First-principles data

crystal & symmetry & case & theory & remark & result \\
\hline
vanadium(III) sulfide (V2S3) & R-3c & (11-20) surface, 8.4 Å film & DFT (PBEsol) & - & density of states within about 0.2 eV of the Fermi level 0.758 states/eV per atom; spin polarisation near the Fermi level 13.78 %; largest spin moment on one atom 0.915 μB \\
HfZrTaS6 & Cm & sheet, 2 layers & rev-vdW-DF2 & - & density of states within about 0.2 eV of the Fermi level 0.327 states/eV per atom \\
(100) DyNi2Ge2 surface & I4/mmm & 8.1 Å film & DFT (PBEsol) & doubtful & density of states within about 0.2 eV of the Fermi level 1.890 states/eV per atom \\
Ti5PdSb2 & I4/mcm & (101) surface, 11.5 Å film & SG4 & - & density of states within about 0.2 eV of the Fermi level 1.316 states/eV per atom \\
(100) Ba3Al2Sn2 surface & Immm & 11.4 Å film & r2SCAN+SOC & - & density of states within about 0.2 eV of the Fermi level 0.823 states/eV per atom \\
(110) CaLa4Ag5 surface & P4/mmm & 5.2 Å film & HISS & doubtful & density of states within about 0.2 eV of the Fermi level 0.954 states/eV per atom \\
Y2ZrN3 & P-3m1 & (10-10) surface, 11.6 Å film & r2SCAN meta-GGA & - & density of states within about 0.2 eV of the Fermi level 0.246 states/eV per atom \\
SrIr2Si2 & P4/nmm & - & DFT (PBEsol) & - & density of states within about 0.2 eV of the Fermi level 0.458 states/eV per atom; shear modulus (Hill average) 59.40 GPa; Young's modulus (Hill average) 157.7 GPa; elastic constant C11 227.5 GPa; elastic constant C12 131.7 GPa; elastic constant C13 114.7 GPa \\
YScIr & P-62m & - & HSE06 hybrid DFT & - & density of states within about 0.2 eV of the Fermi level 1.017 states/eV per atom \\
Pt2Ni3B2 & C2/m & - & HSE06 hybrid DFT & - & density of states within about 0.2 eV of the Fermi level 0.297 states/eV per atom \\
(10-10) Hf3IrAu2Al3 surface & P-62m & 11.6 Å film & HISS & - & density of states within about 0.2 eV of the Fermi level 0.311 states/eV per atom \\
(110) Zr3Au surface & P4/mmm & 9.0 Å film & r2SCAN meta-GGA & - & density of states within about 0.2 eV of the Fermi level 1.278 states/eV per atom \\
(100) CaLa4N4 surface & I4/m & 8.2 Å film & HSE06 hybrid DFT & - & density of states within about 0.2 eV of the Fermi level 0.288 states/eV per atom \\
(10-10) AuBi2Sb surface & R-3m & 11.2 Å film & DFT (PBEsol) & - & density of states within about 0.2 eV of the Fermi level 0.501 states/eV per atom \\
(11-20) VTlF2 surface & R-3m & 8.2 Å film & HSE06 hybrid DFT & doubtful & density of states within about 0.2 eV of the Fermi level 0.145 states/eV per atom \\
LaPdGaAl & R3m & (11-20) surface, 6.4 Å film & HSE06 hybrid DFT & - & density of states within about 0.2 eV of the Fermi level 0.624 states/eV per atom \\
YGa6 & P4/nbm & (101) surface, 4.6 Å film & HISS & doubtful & density of states within about 0.2 eV of the Fermi level 0.483 states/eV per atom \\
WCoPt & Imm2 & (010) surface, 9.2 Å film & DFT-LDA & - & density of states within about 0.2 eV of the Fermi level 1.196 states/eV per atom; spin polarisation near the Fermi level -23.23 %; largest spin moment on one atom 1.388 μB \\
BaMg2AgZn & I4mm & - & optB86b-vdW & - & density of states within about 0.2 eV of the Fermi level 0.700 states/eV per atom \\
Ti5MoMn6 & - & (001) film, about 12 Å thick ({110} on the underlying cubic axes), with Hf for the outermost Ti & SOGGA & - & density of states within about 0.2 eV of the Fermi level 0.940 states/eV per atom; spin polarisation near the Fermi level -34.12 %; largest spin moment on one atom 1.650 μB \\
(11-20) Ta2W2Mo surface & R-3m & 9.0 Å film & r2SCAN+SOC & - & density of states within about 0.2 eV of the Fermi level 0.677 states/eV per atom \\
Y2IrSi2 & C2/m & - & HSE06 hybrid DFT & - & density of states within about 0.2 eV of the Fermi level 0.489 states/eV per atom \\
(10-10) RuIr3 surface & P6_3/mmc & 9.4 Å film & DFT (PBEsol) & - & density of states within about 0.2 eV of the Fermi level 1.346 states/eV per atom \\
tantalum arsenide (TaAs) & P6_3/mmc & (10-10) surface, 8.7 Å film & HLE17 & - & density of states within about 0.2 eV of the Fermi level 0.759 states/eV per atom \\